First-principles data

- Ia-3 Lu2O3(110) on F-43m AlSb(110): r2SCAN+rVV10 with HSE06 band edges VBM of the film relative to the substrate -3.29 eV, CBM of the film relative to the substrate 0.87 eV
- cubic ZnTe(110)/orthorhombic NiFe2O4(100) [spinel (110)] stack: r2SCAN+rVV10 interfacial work of separation 1.11 J/m², shortest nearest-neighbour distance across the interface 1.97 Å, interfacial dipole energy -0.26 eV